First-principles data

r2SCAN run on AuIr₃Sb₄Sr₂ (space group P-4m2, No. 115) finished: states at the Fermi level per eV per atom of its element (Sr 4d) = 0.34, states at the Fermi level per eV per atom of its element (Ir 5d) = 0.58, states at the Fermi level per eV per atom of its element (Au 5d) = 0.13, states at the Fermi level per eV per atom of its element (Sb 5s) = 0.035, states at the Fermi level per eV per atom of its element (Sb 5p) = 0.35
r2SCAN run on Co₃FeGe (space group Cmcm, No. 63) finished: states at the Fermi level per eV per atom of its element (Fe 3d) = 0.22, states at the Fermi level per eV per atom of its element (Co 3d) = 0.63, states at the Fermi level per eV per atom of its element (Ge 4s) = 0.040, states at the Fermi level per eV per atom of its element (Ge 4p) = 0.21
r2SCAN run on AgGe₂Pd₅ (space group Immm, No. 71) finished: states at the Fermi level per eV per atom of its element (Pd 4d) = 0.25, states at the Fermi level per eV per atom of its element (Ag 4d) = 0.041, states at the Fermi level per eV per atom of its element (Ge 4s) = 0.11, states at the Fermi level per eV per atom of its element (Ge 4p) = 0.33
r2SCAN run on Au₄CoZn₅ (space group P4/mmm, No. 123) finished: states at the Fermi level per eV per atom of its element (Co 3d) = 0.35, states at the Fermi level per eV per atom of its element (Au 5d) = 0.047, states at the Fermi level per eV per atom of its element (Zn 3d) = 0.005
r2SCAN run on Pd₉Sr₂Y (space group R-3m, No. 166) finished: states at the Fermi level per eV per atom of its element (Sr 4d) = 0.12, states at the Fermi level per eV per atom of its element (Y 4d) = 0.23, states at the Fermi level per eV per atom of its element (Pd 4d) = 0.58
r2SCAN run on La₅Si₄ (space group P4₁2₁2, No. 92) finished: states at the Fermi level per eV per atom of its element (La 5d) = 0.96, states at the Fermi level per eV per atom of its element (La 4f) = 0.075, states at the Fermi level per eV per atom of its element (Si 3p) = 0.18
r2SCAN+rVV10 run on In8SbAs7 (space group F-43m) finished: states at the Fermi level per eV per atom of its element (In 5s) = 0.00, states at the Fermi level per eV per atom of its element (In 5p) = 0.00, states at the Fermi level per eV per atom of its element (Sb 5s) = 0.00, states at the Fermi level per eV per atom of its element (Sb 5p) = 0.006, states at the Fermi level per eV per atom of its element (As 4s) = 0.00, states at the Fermi level per eV per atom of its element (As 4p) = 0.003
r2SCAN run on Zr5Rh4Zn (space group P4/mmm) finished: states at the Fermi level per eV per atom of its element (Zr 4d) = 0.86, states at the Fermi level per eV per atom of its element (Rh 4d) = 0.59, states at the Fermi level per eV per atom of its element (Zn 3d) = 0.012
r2SCAN run on Au₆Si₃Y₂ (space group P-62m, No. 189) finished: states at the Fermi level per eV per atom of its element (Y 4d) = 0.56, states at the Fermi level per eV per atom of its element (Au 5d) = 0.10, states at the Fermi level per eV per atom of its element (Si 3p) = 0.40
r2SCAN run on Sr3RhZn (space group Pmmn) finished: states at the Fermi level per eV per atom of its element (Sr 4d) = 0.58, states at the Fermi level per eV per atom of its element (Rh 4d) = 0.26, states at the Fermi level per eV per atom of its element (Zn 3d) = 0.006
r2SCAN run on CTeTi₂ (space group R3m, No. 160) finished: states at the Fermi level per eV per atom of its element (Ti 3d) = 0.39, states at the Fermi level per eV per atom of its element (C 2p) = 0.038, states at the Fermi level per eV per atom of its element (Te 5s) = 0.008, states at the Fermi level per eV per atom of its element (Te 5p) = 0.045
r2SCAN run on Ag₃Ga₅ (space group Pmm2, No. 25) finished: states at the Fermi level per eV per atom of its element (Ag 4d) = 0.052, states at the Fermi level per eV per atom of its element (Ga 4s) = 0.12, states at the Fermi level per eV per atom of its element (Ga 4p) = 0.27
r2SCAN run on As₃Ir₄La₂Mg (space group P-4m2, No. 115) finished: states at the Fermi level per eV per atom of its element (La 5d) = 0.42, states at the Fermi level per eV per atom of its element (La 4f) = 0.086, states at the Fermi level per eV per atom of its element (Ir 5d) = 0.31, states at the Fermi level per eV per atom of its element (As 4s) = 0.030, states at the Fermi level per eV per atom of its element (As 4p) = 0.21
r2SCAN run on In₄PtRh₃ (space group I4/mmm, No. 139) finished: states at the Fermi level per eV per atom of its element (Rh 4d) = 0.69, states at the Fermi level per eV per atom of its element (Pt 5d) = 0.25, states at the Fermi level per eV per atom of its element (In 5s) = 0.034, states at the Fermi level per eV per atom of its element (In 5p) = 0.22
r2SCAN+U run on Fr₂O₅Pu (space group P4/mmm, No. 123) finished: states at the Fermi level per eV per atom of its element (Pu 6d) = 0.017, states at the Fermi level per eV per atom of its element (Pu 5f) = 0.43, states at the Fermi level per eV per atom of its element (O 2p) = 0.60
r2SCAN run on ordered Sr₀.₅Ca₀.₅Zn₅ (space group Pmmm, No. 47) finished: states at the Fermi level per eV per atom of its element (Sr 4d) = 0.74, states at the Fermi level per eV per atom of its element (Ca 3d) = 0.55, states at the Fermi level per eV per atom of its element (Zn 3d) = 0.007
r2SCAN run on CuHfPd₁₄ (space group P4/mmm, No. 123) finished: states at the Fermi level per eV per atom of its element (Hf 5d) = 0.14, states at the Fermi level per eV per atom of its element (Pd 4d) = 1.06, states at the Fermi level per eV per atom of its element (Cu 3d) = 0.15
r2SCAN run on BiCs₂In₇ (space group P-4m2, No. 115) finished: states at the Fermi level per eV per atom of its element (In 5s) = 0.050, states at the Fermi level per eV per atom of its element (In 5p) = 0.42, states at the Fermi level per eV per atom of its element (Bi 6s) = 0.078, states at the Fermi level per eV per atom of its element (Bi 6p) = 0.41
r2SCAN run on CuLa₂PdPt (space group P2₁/m, No. 11) finished: states at the Fermi level per eV per atom of its element (La 5d) = 0.79, states at the Fermi level per eV per atom of its element (La 4f) = 0.079, states at the Fermi level per eV per atom of its element (Pd 4d) = 0.12, states at the Fermi level per eV per atom of its element (Pt 5d) = 0.13, states at the Fermi level per eV per atom of its element (Cu 3d) = 0.078
r2SCAN+rVV10 run on Ag₂BiGeTe₄ (space group I-42m, No. 121) finished: states at the Fermi level per eV per atom of its element (Te 5p) = 0.19
r2SCAN run on MgMo₄Rh₅ (space group P4/mmm, No. 123) finished: states at the Fermi level per eV per atom of its element (Mo 4d) = 0.67, states at the Fermi level per eV per atom of its element (Rh 4d) = 0.38
r2SCAN run on Ir₃Sb₄U₃ (space group I-43d, No. 220) finished: states at the Fermi level per eV per atom of its element (U 6d) = 0.41, states at the Fermi level per eV per atom of its element (U 5f) = 1.49, states at the Fermi level per eV per atom of its element (Ir 5d) = 0.40, states at the Fermi level per eV per atom of its element (Sb 5s) = 0.020, states at the Fermi level per eV per atom of its element (Sb 5p) = 0.30
r2SCAN run on Co₅InTi₄ (space group P4/mmm, No. 123) finished: states at the Fermi level per eV per atom of its element (Ti 3d) = 0.57, states at the Fermi level per eV per atom of its element (Co 3d) = 0.22, states at the Fermi level per eV per atom of its element (In 5s) = 0.028, states at the Fermi level per eV per atom of its element (In 5p) = 0.22
r2SCAN run on PtTi₂V (space group Ama2, No. 40) finished: states at the Fermi level per eV per atom of its element (Ti 3d) = 0.81, states at the Fermi level per eV per atom of its element (V 3d) = 1.01, states at the Fermi level per eV per atom of its element (Pt 5d) = 0.24